Simulation summary

Calculations on YBi2O4Br (space group P4/mmm, #123) with r2SCAN meta-GGA yield a Bi–O nearest-neighbor distance of 2.23 Å, an Y–O nearest-neighbor distance of 2.38 Å and a Bi–Br nearest-neighbor distance of 3.48 Å.
Calculations on BaSrCu2Se2F2 (space group P4mm, #99) with r2SCAN meta-GGA yield a Sr–F nearest-neighbor distance of 2.48 Å, a Cu–Se nearest-neighbor distance of 2.51 Å and a Ba–F nearest-neighbor distance of 2.63 Å.
With r2SCAN meta-GGA, we obtain for TlYbS2 (space group R-3m) an Yb–S nearest-neighbor distance of 2.72 Å and a Tl–S nearest-neighbor distance of 3.19 Å.
With r2SCAN meta-GGA, we obtain for Y15HfO24 (space group C2) a Hf–O nearest-neighbor distance of 2.07 Å and an Y–O nearest-neighbor distance of 2.23 Å.
With r²SCAN+rVV10, we obtain for beta-PbO (space group Pbcm, #57) a Pb–O nearest-neighbor distance of 2.23 Å.
Calculations on cesium tin selenide (Cs2SnSe3) (space group C2/m, #12) with r²SCAN+rVV10 yield a Sn–Se nearest-neighbor distance of 2.47 Å and a Cs–Se nearest-neighbor distance of 3.49 Å.
Calculations on bismuth fluoride (BiF4) (space group I4/mmm, #139) with r²SCAN+rVV10 yield a Bi–F nearest-neighbor distance of 2.13 Å.
With r2SCAN meta-GGA, we obtain for Ag2ZrTeO6 (space group R-3, #148) a Te–O nearest-neighbor distance of 1.92 Å, a Zr–O nearest-neighbor distance of 2.10 Å and an Ag–O nearest-neighbor distance of 2.39 Å.
Calculations on AgZnRhF6 (space group P-31c) with r2SCAN meta-GGA yield a Rh–F nearest-neighbor distance of 1.99 Å, a Zn–F nearest-neighbor distance of 2.04 Å and an Ag–F nearest-neighbor distance of 2.43 Å.
Calculations on silver cadmium oxide (Ag2CdO4) (space group I41/a, #88) with r2SCAN meta-GGA yield an Ag–O nearest-neighbor distance of 2.00 Å and a Cd–O nearest-neighbor distance of 2.40 Å.
With r2SCAN meta-GGA, we obtain for nickel vanadium selenide (NiV2Se4) (space group C2/m, #12) a V–Se nearest-neighbor distance of 2.46 Å and a Ni–Se nearest-neighbor distance of 2.50 Å.
With r²SCAN+rVV10, we obtain for GeB2O3F2 (space group P31m, #157) a B–F nearest-neighbor distance of 1.39 Å, a B–O nearest-neighbor distance of 1.48 Å and a Ge–O nearest-neighbor distance of 2.05 Å.
With r2SCAN meta-GGA, we obtain for KPr(SO4)2 (space group P-1, #2) a S–O nearest-neighbor distance of 1.47 Å, a Pr–O nearest-neighbor distance of 2.45 Å and a K–O nearest-neighbor distance of 2.69 Å.
With r²SCAN+U, we obtain for Ruddlesden-Popper Sr3Fe2O6 (space group I4/mmm, #139) a Fe–O nearest-neighbor distance of 1.89 Å and a Sr–O nearest-neighbor distance of 2.46 Å.
Calculations on zinc vanadium nitride (Zn2VN3) (space group Cmc21, #36) with r2SCAN meta-GGA yield a V–N nearest-neighbor distance of 1.77 Å and a Zn–N nearest-neighbor distance of 2.01 Å.
With r2SCAN meta-GGA, we obtain for Egyptian blue (CaCuSi4O10) a Si–O nearest-neighbor distance of 1.59 Å, a Cu–O nearest-neighbor distance of 1.93 Å and a Ca–O nearest-neighbor distance of 2.37 Å.
Calculations on niobium nitride (Nb3N2) (space group R-3c, #167) with r2SCAN meta-GGA yield a Nb–N nearest-neighbor distance of 2.14 Å.
Calculations on AgCu(SO4)2 (space group C2/m, #12) with r2SCAN meta-GGA yield a S–O nearest-neighbor distance of 1.46 Å, a Cu–O nearest-neighbor distance of 1.93 Å and an Ag–O nearest-neighbor distance of 2.23 Å.
Calculations on Ba2Zn2O2TeSe (space group P3m1, #156) with r2SCAN meta-GGA yield a Zn–O nearest-neighbor distance of 1.89 Å, a Ba–O nearest-neighbor distance of 2.56 Å, a Zn–Se nearest-neighbor distance of 2.59 Å and a Zn–Te nearest-neighbor distance of 2.67 Å.
With r2SCAN meta-GGA, we obtain for strontium vanadium nitride (Sr2VN3) (space group C2/c, #15) a V–N nearest-neighbor distance of 1.76 Å and a Sr–N nearest-neighbor distance of 2.61 Å.
With r2SCAN meta-GGA, we obtain for KBaPO4 (space group Pnma, #62) a P–O nearest-neighbor distance of 1.54 Å, a Ba–O nearest-neighbor distance of 2.70 Å and a K–O nearest-neighbor distance of 2.85 Å.
With r²SCAN+rVV10, we obtain for AlPSe4 (space group P-42c) a P–Se nearest-neighbor distance of 2.23 Å and an Al–Se nearest-neighbor distance of 2.40 Å.
With r²SCAN+rVV10, we obtain for Hg3Te2Cl2 (space group I213, #199) a Hg–Te nearest-neighbor distance of 2.70 Å and a Hg–Cl nearest-neighbor distance of 2.99 Å.
Calculations on sodium bismuth oxide (NaBiO2) (space group C2/c, #15) with r2SCAN meta-GGA yield a Bi–O nearest-neighbor distance of 2.10 Å and a Na–O nearest-neighbor distance of 2.39 Å.